1. WRh2Al (space group P4/mmm): DFT (PBEsol) volume per atom 14 Å³ per atom